We ran r2SCAN+rVV10 on Tl2BrCl in I41md and found that its enthalpy of formation is -1.06 eV/atom.
When Cs2K3Zn5As5 in #187 is calculated with r2SCAN+rVV10, the enthalpy of formation is -0.58 eV/atom.